Computed values

Y2Cd17 in R-3m (no spin) was studied in r2SCAN, where its formation energy equals -0.14 eV atom⁻¹. Within r²SCAN+D4, NbS2Cl2 in C2/m, monoclinic is found to have a formation energy of -1.28 eV atom⁻¹.